Calculated properties

[HSE06] intermetallic La4Pt2Zn3Ag3 [Fmm2]: ΔEf = -0.64 eV/atom
[RPA@r2SCAN] nickel tin antimonide Ni6SnSb [P-6m2]: ΔEf = -0.16 eV/atom